DFT results

formula, space group, case, method, remark, result
amorphous Al₂O₃ film on a β-Ga₂O₃(2̄01) substrate, -, O atom (bonded to 3 Ga at 1.88 to 1.97 Å; 4.8 Å from the defect's centre; 1.4 Å into the β-Ga2O3 from the interface) at an O vacancy (charge 0; 6.0 Å into the β-Ga2O3 from the interface) in a stack, PBEsol ΔSCF on HSE06 geometries, atoms' shifts narrowly missed their lab check; one small model of the interface; the glass has partly ordered, "O 1s BE shift vs. the same atom without the defect -0.04 eV; ΔE_B^initial(O 1s) vs. the same atom without the defect -0.01 eV; O 1s chemical shift due to final-state effects, relative to the same atom in the defect-free system -0.03 eV"
a-HfO₂ on a-Al₂O₃, -, O atom (bonded to 3 Al at 1.72 to 1.83 Å; 2.3 Å from the defect's centre; 2.6 Å into the amorphous Al2O3 from the interface) at an O vacancy (charge 0; 4.2 Å into the amorphous Al2O3 from the interface) in a stack, PBEsol ΔSCF on HSE06 geometries, atoms' shifts narrowly missed their lab check; one small model of the interface, "O 1s BE shift vs. the same atom without the defect 0.03 eV; ΔE_B^initial(O 1s) vs. the same atom without the defect 0.28 eV; O 1s chemical shift due to final-state effects, relative to the same atom in the defect-free system -0.25 eV"
OH-terminated bixbyite Y₂O₃(111) with a bridging OH density of 3.1 nm⁻², -, "O atom (in CHO2; bonded to C, and to 2 Y of the surface) of reacted HCOOH (split into CHO2 (on Y) and H (on O)), adsorption density 0.52 nm⁻²", r2SCAN ΔSCF on r2SCAN+rVV10 geometries, not checked against measurements; other products may be lower, "E_B(O 1s) − E_B(O 1s, O bonded to C in HCOOH gas) -2.77 eV; initial-state term of ΔE_B(O 1s) relative to O attached to C in HCOOH gas -0.83 eV; final-state effect on the O 1s core-electron binding energy shift from O bonded to C in gaseous HCOOH -1.94 eV"
a-Al₂O₃ (7.2 F/nm²), -, "O atom (bonded to H and C; donating an H bond to O) of intact adsorbed hexafluoroacetylacetone (enol), adsorption density 0.90 nm⁻²", r2SCAN ΔSCF on r2SCAN+rVV10 geometries, "not checked against measurements; one small patch, and a learned potential made the glass; the surface is metastable, as it has a lower form", core-electron binding-energy shift of O 1s relative to O bonded to H and C in Hhfac vapour 0.14 eV; initial-state part of the O 1s shift (relative to O bonded to H and C in gaseous Hhfac) 1.25 eV; final-state (screening) part of the O 1s shift (relative to O bonded to H and C in gaseous Hhfac) -1.11 eV
hexagonal lanthanum(III) oxide, P3̄m1, "hydrogen–hafnium complex (Hᵢ–Hf(La)), charge +2, on the O site with 4 La at 2.37 to 2.45 Å, atom: O with 1 H at 0.99 Å, 5 La at 2.53 to 2.96 Å and 2 O at 2.64 to 2.88 Å, 1.0 Å from the defect", r2SCAN ΔSCF, such values missed their lab check, "O 1s XPS chemical shift vs. the equivalent site in the defect-free crystal 2.40 eV; O 1s core-level shift with respect to the site-averaged pristine bulk value 2.14 eV; O 1s BE shift due to initial-state effects, relative to the same lattice site in the pristine bulk 1.46 eV; ΔE_B(O 1s) due to final-state effects (vs. the same site in the pristine host) 0.94 eV"
a-InGaZnO (In:Ga:Zn = 3:1:1), -, "O atom (neighbours Ga at 1.90 Å (which has 4 O), Zn at 2.01 Å (4 O), In at 2.17 Å (5 O), In at 2.28 Å (6 O)), pristine, quenched model 6", HSE06 ΔSCF on r2SCAN geometries, not checked against measurements; a learned potential made the glass, O 1s core-level shift (CLS) from the mean O binding energy in the pristine film 0.47 eV
bare Cu(111), -, "O atom (in C3NiO3; bonded to C; one of 3 alike) of the adsorbed product of the step Ni(CO)4 → Ni(CO)3* + CO*, coverage 1.14 per nm²", RPBE ΔSCF on r2SCAN+rVV10 geometries, not checked against measurements; the product may have lower forms, O 1s binding energy shift relative to O bonded to C in gas-phase Ni(CO)₄ (work function of the adsorbate-free surface added) -3.08 eV
a-InGaZnO (In:Ga:Zn = 1:1:2), -, O atom (of those within 4 Å) whose 1s level changes most at an O vacancy (charge 0), HSE06 ΔSCF on r2SCAN geometries, not checked against measurements; a learned potential made the glass; some sites may ionize in a larger cell; some sites aren't minima in HSE06; some sites include a lasting rearrangement of the glass, "avg. ΔBE(O 1s) (3 sites bonded to 1 In + 1 Ga + 1 Zn, vs. mean O BE of the defect-free film) -0.17 eV; avg. ΔBE(O 1s) (7 sites bonded to 1 In + 1 Ga + 2 Zn, vs. mean O BE of the defect-free film) 0.04 eV"
"hydroxylated monoclinic HfO2(001), with 7.6 bridging OH per nm²", -, "O atom (in Cl2HHfO; bonded to H and Hf, and to Hf of the surface) of the adsorbed product of the step O-HfCl3* + H2O → O-HfCl2(OH)* + HCl (earlier: HfCl4 binds at O-H and loses Cl as HCl), coverage 0.95 per nm²", r2SCAN ΔSCF on r2SCAN+rVV10 geometries, not checked against measurements; the product may have lower forms, ΔE_B(O 1s) relative to O bound to 2 H in H₂O(g) -2.67 eV; initial-state O 1s chemical shift referenced to O bonded to 2 H atoms in the free H₂O molecule 0.44 eV; final-state term of ΔBE(O 1s) vs. gas-phase H₂O (reference O bonded to 2 H) -3.11 eV
a-InGaZnO (In:Ga:Zn = 2:3:1), -, O atom (of those within 4 Å) whose 1s level changes most at interstitial H (charge -1), r2SCAN ΔSCF, "not checked against measurements; a learned potential made the glass; without the cell's charged background, about 0.2 eV higher per unit of positive charge; some sites aren't minima in HSE06; some sites include a lasting rearrangement of the glass; most sites probably have a lower form", "avg. ΔBE(O 1s) (3 sites bonded to 1 In + 1 Ga + 1 Zn, vs. mean O BE of the defect-free film) -0.62 eV"
amorphous In-Ga-Zn oxide (In:Ga:Zn = 1:3:2), -, "O atom (neighbours Ga at 1.88 Å (which has 4 O), Zn at 1.99 Å (4 O), Zn at 2.08 Å (5 O), Zn at 2.20 Å (4 O); 2.79 Å from the defect) at an O vacancy (charge 0; the missing O was bonded to 2 In and 2 Zn; nearest metals Zn at 1.4 Å, In at 1.8 Å, Zn at 2.3 Å, In at 3.1 Å and Zn at 3.2 Å)", r2SCAN ΔSCF, not checked against measurements; a learned potential made the glass, O 1s core-level shift (CLS) from the mean O binding energy in the pristine film 0.13 eV
monoclinic zirconium oxide, P2₁/c, "gallium–aluminum complex (Ga(Zr)–Al(Zr)), charge 0, atom: O with 1 O at 1.50 Å and 1 Al at 1.86 Å, 1.9 Å from the defect", HSE06 ΔSCF on r2SCAN geometries, such values missed their lab check, O 1s XPS chemical shift vs. the equivalent site in the defect-free crystal 2.22 eV; O 1s core-level shift with respect to the site-averaged pristine bulk value 1.97 eV
amorphous Ga-Zn-O with Ga:Zn = 1:2, -, "O atom (neighbours Ga at 1.82 Å (which has 4 O), Zn at 1.93 Å (4 O), Zn at 2.10 Å (5 O); 2.74 Å from the defect) at interstitial H (charge -1; as H on metal; nearest metals Zn at 1.6 Å, Zn at 1.7 Å, Zn at 2.9 Å, Zn at 3.1 Å and Ga at 3.2 Å)", LAK ΔSCF on r2SCAN geometries, "not checked against measurements; a learned potential made the glass; usually not the lowest form at this charge; without the cell's charged background, about 0.2 eV higher per unit of positive charge", O 1s core-level shift (CLS) from the mean O binding energy in the pristine film -0.86 eV
amorphous SiO₂ with a monoclinic HfO₂(001) overlayer, -, O atom (bonded to 2 Si at 1.63 Å with an angle of 135°; 4.0 Å from the defect's centre; 4.5 Å into the amorphous SiO2 from the other interface) at interstitial H (charge +1; 6.7 Å into the amorphous SiO2 from the interface) in a stack, PBEsol ΔSCF on HSE06 geometries, atoms' shifts narrowly missed their lab check; one small model of the interface; includes this model's interface dipole, "O 1s binding energy shift with respect to the average peak position within the monoclinic HfO₂ without the defect 2.65 eV; initial-state term of ΔE_B(O 1s) relative to the mean E_B inside defect-free monoclinic HfO₂ 1.03 eV; core-hole screening contribution to the O 1s binding energy shift, referenced to the average over interior sites of defect-free m-HfO₂ 1.62 eV"
a-HfO₂ on a-InGa₃Zn₂O₈, -, "O atom (bonded to 1 H at 0.96 Å, 1 Ga at 1.86 Å and 1 Zn at 2.02 Å; bonded to the added H; 0.4 Å into the amorphous InGa3Zn2O8 from the interface) at Si on Ga's site with added H (charge +2; 1.8 Å into the amorphous InGa3Zn2O8 from the interface) in a stack", HSE06 ΔSCF, atoms' shifts narrowly missed their lab check; one small model of the interface; includes a wider rearrangement of the stack, O 1s BE shift vs. the same atom without the defect 2.88 eV
a-Al₂O₃ on a-InGaZnO₄, -, "O atom (bonded to 1 Zn at 1.93 Å, 2 Ga at 1.99 to 2.10 Å and 1 In at 2.14 Å; 2.4 Å from the defect's centre; 3.9 Å into the amorphous InGaZnO4 from the interface) at an O vacancy (charge 0; 3.9 Å into the amorphous InGaZnO4 from the interface) in a stack", PBEsol ΔSCF on HSE06 geometries, atoms' shifts narrowly missed their lab check; one small model of the interface; includes a wider rearrangement of the stack, "ΔBE(O 1s) vs. the interior mean of defect-free amorphous InGaZnO₄ -0.09 eV; initial-state (IS) core-level shift ΔE_IS of O 1s, with the mean binding energy inside the defect-free amorphous InGaZnO₄ taken as zero 0.08 eV; total minus initial-state O 1s BE shift, both measured from the mean line inside the amorphous InGaZnO₄ with the defect absent -0.17 eV"
amorphous In-Zn-O with In:Zn = 1:2, -, "O atom (neighbours Zn at 1.94 Å (which has 4 O), Zn at 1.98 Å (4 O), Zn at 2.00 Å (4 O), In at 2.16 Å (6 O)), pristine, quenched model 3", LAK ΔSCF on r2SCAN geometries, not checked against measurements; a learned potential made the glass, O 1s core-level shift (CLS) from the mean O binding energy in the pristine film 0.42 eV
"Ru(0001), with a full layer of H in fcc hollows", -, "O atom (in a molecule with no bond to the surface; bonded to C and Al) of intact adsorbed AlMe2(OiPr), coverage 0.99 per nm²", RPBE ΔSCF on r2SCAN+rVV10 geometries, "not checked against measurements; at best metastable, as a reacted form is lower", "core-level O 1s binding-energy shift (relative to O bonded to C and Al in gaseous AlMe2(OiPr), after adding the adsorbate-free surface's work function) -1.49 eV"
a-HfO₂ on a-In₃GaZn₂O₈, -, O atom (bonded to 3 Hf at 2.13 to 2.23 Å; 2.4 Å from the defect's centre; 2.5 Å into the amorphous HfO2 from the interface) at an O vacancy (charge 0; 0.4 Å into the amorphous HfO2 from the interface) in a stack, r2SCAN ΔSCF on HSE06 geometries, atoms' shifts narrowly missed their lab check; one small model of the interface, ΔBE(O 1s) vs. the interior mean of defect-free amorphous HfO₂ -0.09 eV
amorphous Ga-Zn-O with Ga:Zn = 1:5, -, "O atom (neighbours Zn at 1.93 Å (which has 4 O), Zn at 1.93 Å (4 O), Zn at 1.93 Å (4 O); 3.76 Å from the defect) at an O vacancy holding one H (charge +1; as H on metal; the missing O was bonded to 1 Ga and 2 Zn; nearest metals Ga at 1.7 Å, Zn at 1.9 Å, Zn at 2.1 Å, Ga at 3.2 Å and Zn at 3.2 Å)", HSE06 ΔSCF on r2SCAN geometries, "not checked against measurements; a learned potential made the glass; without the cell's charged background, about 0.2 eV higher per unit of positive charge", O 1s core-level shift (CLS) from the mean O binding energy in the pristine film -0.66 eV
rock-salt magnesia, -, "cobalt on the magnesium site (Co(Mg)), charge +1, atom: O with 1 Co at 1.99 Å and 5 Mg at 2.10 to 2.25 Å, 2.0 Å from the defect", r2SCAN ΔSCF, such values missed their lab check; the ground state's spin is unsure, O 1s BE shift vs. pristine crystal 0.63 eV; initial-state term of ΔE_B(O 1s) (defective minus perfect crystal) 1.08 eV; ΔE_B(O 1s) due to final-state effects (vs. the pristine host) -0.45 eV
clean Ir(111), -, "O atom (bonded to C and Ir; one of 3 alike) of intact adsorbed Ir(acac)3, adsorption density 0.63 nm⁻²", PBEsol ΔSCF on r2SCAN+rVV10 geometries, "not checked against measurements; a charge-transfer final state, so the main line may lie higher", "core-level O 1s binding-energy shift (relative to O bonded to C and Ir in gaseous Ir(acac)3, after adding the adsorbate-free surface's work function) 0.58 eV"
a-InGaZnO (In:Ga:Zn = 10:1:1), -, "O atom (neighbours Zn at 2.06 Å (which has 5 O), In at 2.10 Å (5 O), In at 2.17 Å (6 O), In at 2.19 Å (6 O)), pristine, quenched model 5", HSE06 ΔSCF on r2SCAN geometries, not checked against measurements; a learned potential made the glass, O 1s core-level shift (CLS) from the mean O binding energy in the pristine film -0.09 eV
amorphous In-Zn-O with In:Zn = 5:1, -, "O atom (neighbours In at 2.17 Å (which has 6 O), In at 2.18 Å (4 O), In at 2.21 Å (6 O), In at 2.25 Å (5 O); 2.41 Å from the defect) at an O vacancy (charge 0; the missing O was bonded to 4 In; nearest metals In at 1.9 Å, In at 1.9 Å, In at 2.3 Å, In at 2.4 Å and In at 3.8 Å)", HSE06 ΔSCF on r2SCAN geometries, not checked against measurements; a learned potential made the glass; it may ionize in a larger cell, O 1s core-level shift (CLS) from the mean O binding energy in the pristine film 0.37 eV